## α-cristobalite SiO2(101) with 4.9 single silanols per nm², surface O atom (bonded to Si, and to Ga of the adsorbate; 0.3 Å below the adsorbate-free surface's top heavy atom) beside the adsorbed product of the step O-GaEt2* + O3 → O-GaEt(OOOEt)* (earlier: GaEt3 binds at O-H and loses Et as C2H6), coverage 0.61 per nm²
r2SCAN+rVV10 results
remark: the product may have lower forms
bond length O-Si: 1.59 Å
bond length O-Ga (to the adsorbate): 1.82 Å